Calculated properties

* H<sub>6</sub>PdRb<sub>2</sub> in #225, interstitial H: r2SCAN, against HSE06's band edges donor level of interstitial hydrogen below the conduction-band minimum 1.91 eV, E<sub>A</sub> − E<sub>V</sub> 3.81 eV, depth ΔE of the deepest defect level from the closer of E<sub>c</sub> and E<sub>v</sub> 1.91 eV